| Compound | Space group | Case | Functional | Calculated band-gap energy [eV] |
|---|---|---|---|---|
| orthorhombic TaSe$_2$F | Imma | - | hybrid DFT (HSE06) | 0.0 |
| tetragonal MoAlC | P4/nmm | - | PBEsol+DMFT | 0.0 |
| orthorhombic AgPS | Pnma | +2.4% biaxial strain in the (001) plane | SG4 | 0.0 |
| trigonal Th$_2$N$_2$Se | P$\bar{3}$m1 | - | AK13 | 2.4 |
| hexagonal ZrTa$_2$C | P6$_3$/mmc | on the lattice of ZrW2C | SCAN+rVV10 | 0.0 |
| rhombohedral Sc$_2$ZnSnO$_6$ | R3 | +2% uniaxial strain along [0001] | GW (G0W0 from r2SCAN) | 5.1 |
| monoclinic Bi$_2$Te$_2$O$_7$ | C2/m | -2% uniaxial strain along [100] | DFT (r2SCAN) | 2.8 |
| trigonal Ru$_7$Rh$_2$ | P$\bar{3}$1m | - | DFT (r2SCAN) | 0.0 |
| trigonal VTaCSe$_2$ | P3m1 | +0.75% biaxial strain in the (11-20) plane | HSE06+D3(BJ) | 0.0 |
| tetragonal K$_2$Bi$_2$O$_2$SSe | P4mm | - | HSE06+D3(BJ) | 1.3 |
| rhombohedral LiIrS$_2$ | R$\bar{3}$m | - | DSH | 2.4 |
| rhombohedral ZrInSeS | R3m | - | HSEsol | 0.0 |